Formula, Space group, Theory, Mean energy of a set of vacancies [eV]
Fe2Co3Ga, P-3m1, DFT-r2SCAN, 1.43
Zr2Ni3Si4, Cmce, DFT-r2SCAN, 1.67
CaCu3AlSi, P2/m, DFT-r2SCAN, 1.18
HfAl2, Fd-3m, DFT-r2SCAN, 1.58
LuMgCu, P-62m, DFT-r2SCAN, 1.23
Lu2CuGa3, P3m1, DFT-r2SCAN, 1.47
Ti2TaMnCo4, P4/mmm, DFT-r2SCAN, 2.06
Mn6AlSi, P4/mmm, DFT-r2SCAN, 1.68
ScPt5Ge, P4/mmm, DFT (LDA), 1.97
WOsIr2, Cmcm, DFT-r2SCAN, 3.01
Sc2WAl3, P4/mmm, DFT-r2SCAN, 0.87
Ca2Y3Ge3, P63/mcm, DFT-r2SCAN, 2.07